Simulation summary

1. Ru(cymene)(chd)/purge/CH3CH2OH/purge sequence for thermal ALD of Ru on Ru(0001), doses: 10 Pa for 2 s then 100 Pa for 10 s, with 5 s purges, chd: 1,3-cyclohexadiene, cymene: p-cymene: a mean-field microkinetic model on r2SCAN+rVV10//rev-vdW-DF2 (worse than guessing on published processes) (remark: this model missed its lab check; the model has no sink for the precursor's carbon, so any that stays limits growth; no growth of Ru, with solid C favoured; that may be false, as this functional puts deposition too far uphill) net growth per cycle (GPC) of Ru at 100 °C 0.00 atoms/nm², net growth per cycle (GPC) of Ru at 200 °C 0.00 atoms/nm², net growth per cycle (GPC) of Ru at 300 °C 0.00 atoms/nm², net growth per cycle (GPC) of Ru at 400 °C 0.00 atoms/nm²